Computed values

Experimentally, IrMo3 (Pm-3n) has a Debye temperature of 452 K (A15). When A15 IrMo3 is calculated with DFT-r2SCAN, the Poisson's ratio from the Hill-averaged bulk and shear moduli is 0.326, the longitudinal sound velocity vl (polycrystalline) is 5.952 km s⁻¹, the transverse acoustic velocity vT in polycrystalline form is 3.023 km s⁻¹ and the ΘD (elastic) is 405.6 K.